RPBE//rev-vdW-DF2 run on reaction Ni(dmap)2* → Ni(CH3N(CH3)CH2C(CH3)O)(dmap)* + H* on Al/Ni-terminated NiAl(110) precovered with 1.8 dmap per nm², 1.64 nm² cell, dmap: 1-dimethylamino-2-propoxide (remark: the barrier may be too high, as the path starts above the reactants' lowest state; the layer rearranges into a higher form than its reference, and a lower one may exist; the search may have missed a lower arrangement of the layer; it binds differently on the clean surface) finished: E_TS(covered) − E_TS(clean), both relative to the gas phase = 1.40 eV
RPBE + harmonic transition-state theory on rescaled rev-vdW-DF2 geometries and vibrations run on near-surface diffusion of atomic C into the W(100) slab, 1.2 C atoms/nm², from its most stable site on the surface to that up to 2.15 Å deep (remark: the same calculation in rev-vdW-DF2 missed its lab check) finished: decadic logarithm of the 200 °C rate coefficient in s⁻¹ = -15.4, decadic logarithm of the 300 °C rate coefficient in s⁻¹ = -10.4, decadic logarithm of the 400 °C rate coefficient in s⁻¹ = -6.9
optB88-vdW on rev-vdW-DF2 geometries run on Pt(111) (clean surface), ordered monolayer of the carboxylic acid C13H26O2 (R-COOH → RCOO* + ½ H2, R = dodecyl), 3.75 molecules per nm², 1 per cell (remark: this kind of calculation missed its lab check; such changes were mostly too negative; noisy by about 0.05 eV) finished: ΔWF upon coating = -1.81 eV
HISS run on interstitial C near the interface of SiO2 on the polar faces of 4H-SiC (model 3), 0.6 Å into the amorphous SiO2 from interface 2, the C face, (000-1), of 4H-SiC against SiO2, bonded to 1 C + 1 O at charge +2, bonded to 1 C + 1 H + 1 O + 1 Si at charge -2 (remark: one site in one model; includes a wider rearrangement of the stack; a charge may be bound only by the small cell; the same calculation in HSE06 missed its lab check) finished: U_eff (q = 0) = 3.71 eV
LDA run on antipolar Pbca phase of ZrO2 with La substituted on 6.25% of the cation sites and 1.56% of the O sites vacant for charge compensation, clamped to the polar phase's (001) plane at -3% biaxial strain, in its own lowest orientation, one quasi-random Zr30La2O63 cell (remark: not checked against measurements) finished: min(a_pc, b_pc, c_pc) = 4.890 Å, second-longest pseudocubic lattice parameter = 5.082 Å, longest pseudocubic lattice parameter = 5.288 Å
HSE06 on r²SCAN geometries run on amorphous In-Ga-Zn oxide (In:Ga:Zn = 10:1:1), Ga atom (bonded to 4 O at 1.82 to 1.89 Å), defect-free, quenched sample 5 (remark: such values missed their lab check; a learned potential made the glass) finished: ⁷¹Ga NMR quadrupolar coupling parameter C_Q = -19.1 MHz
DD-r²SCAN run on zinc-blende CdTe (space group F-43m), Os on Cd's site, net spin 2 μB at charge 0 and 3 μB at charge -1 (remark: the spin is unsure; a lower electronic state was found; such values missed their lab check) finished: spectral width of the emission at T = 0 K (e⁻ capture, initial q = 0) = 0.11 eV, photoluminescence linewidth at 0 K for recombination of a valence-band hole with the defect in charge state -1 = 0.11 eV
binary-encounter-Bethe (BEB) theory on G0W0 levels//ωB97X-D3(BJ) run on gaseous Ge(OH)(Me-amd), name: (N,N'-dimethylacetamidinato)(hydroxo)germanium (remark: not checked against measurements) finished: total electron-impact ionization cross section at 70 eV = 21.2 Å², total electron-impact ionization cross section at 100 eV = 20.6 Å², total electron-impact ionization cross section at 200 eV = 16.4 Å², total electron-impact ionization cross section at 500 eV = 9.63 Å², total electron-impact ionization cross section at 1000 eV = 5.84 Å²
HSE06-D3(BJ)//r²SCAN+rVV10 with a CCSD(T) cluster correction run on mono-H-terminated Si(111), one H per top-layer Si, etch step (*Si)SiBr3 + Br(g) → *Si• + SiBr4(g) (Br• breaking the last Si-Si back bond; once the site has reacted with 2 HBr), 1.15 nm² cell (remark: not checked against measurements; without the halogen atom's spin-orbit coupling) finished: initial-state adsorption energy E_ads (negative values indicate binding) = -0.17 eV
HSE06 run on cubic boron monoarsenide, substitutional calcium on the boron site (Ca_B) (remark: not checked against measurements) finished: maximum stable charge state, q_max = 1 e, lowest charge state that is stable = -1 e
ωB97M-V/SMD//B3LYP-D4 run on HF-induced splitting of Al(OH)2(H2O)-AsH2 (AlAs model cluster) at its Al–As bond under aqueous conditions, 3 further explicit waters, etchant at 1 mol/L, a path on which the metal first binds the new group (remark: this method missed its lab check; includes the metal's uptake of water; the metal may hold too few waters) finished: reactant complex (RC) electronic energy relative to infinitely separated reactants = -67.9 kJ/mol, E_el(TS1) − E_el(separated reactants) for Al–F bond formation with 2 H transfers = -39.9 kJ/mol, electronic energy of the first intermediate (bond intact, new non-water ligand on the metal) relative to the separated reactants = -110.5 kJ/mol, electronic energy of TS2 (2 H transfers) relative to the separated reactants = -51.9 kJ/mol, relative electronic energy of intermediate 2 with the bond uncleaved and a new ligand other than water at the metal center (separated reactants = 0) = -123.5 kJ/mol, electronic energy of the aluminum–arsenic bond cleavage transition state (TS3) referenced to the infinitely separated reactants = -122.6 kJ/mol
r²SCAN + T-matrix run on wurtzite AlN (space group P63mc), Pt on Al's site, neutral, 3 unpaired electrons (remark: not checked against measurements; leaves out scattering by the defect's spin or reorientation) finished: first (lowest) phonon-scattering resonance frequency, from phase shifts, whether sharp or broad = 2.2 THz